At the r²SCAN level, a dilute P impurity in GdRu2SiC in Cmcm, #63 (remark: it replaces Si; with a chemical potential of -2.25 eV for the replaced atom) shows a heat of solution from its element of -2.82 eV. According to r²SCAN, the (10-10) surface of MgZnO2 in P3m1 (ending in ZnO over MgO, from the bulk band edges) has an electron affinity of 4.25 eV. According to r2SCAN+rVV10 with HSE06 band edges, Sn at the Bi position (Sn_Bi) in Ba2BiInSe5 in Cmc21, #36 has a zero phonon line (hole capture at charge -1) of 0.98 eV, a relaxation energy (hole capture at charge -1) of 0.41 eV, a mean phonon energy (hole capture at charge -1) of 16 meV, a lower bound on the Huang Rhys factor (hole capture at charge -1) of 25.7, a classical barrier to nonradiative capture (hole capture at charge -1) of 0.20 eV and an emission peak if radiative (hole capture at charge -1) of 0.57 eV. At the r2SCAN with HSE06 band edges level, Cl at the O position (Cl_O) in AlWO4 in C2/m, #12 (Wyckoff 4i, x = 0.1, y = 0, z = 0.8, growth conditions giving the defect its lowest formation energy) (remark: further charges may be stable) shows a formation energy with Fermi level in mid gap of 2.13 eV. According to r2SCAN+U, an AgMo3O6(PO4)2(100) slab in P21/m, #11 (terminated by Ag over O) has an outer atoms move out from slab middle (Ag) of -0.58 Å. According to HSE06, the C-P pair (C_P–P_In) in zinc-blende InP in F-43m, #216 (remark: shallow levels aren't counted) has a highest stable charge of 1 e and a lowest stable charge of -1 e. According to r²SCAN, the random-alloy phase of ZnxMg1−xAl2O4 (x = 0.375) in Fd-3m, #227 has a formation energy of -3.12 eV/atom. According to r²SCAN, a ScZrIn(0001) slab in P63/mmc, #194 (terminated by a half layer of Zr over ScIn) has an outer atoms move out from slab middle (Zr) of -0.32 Å.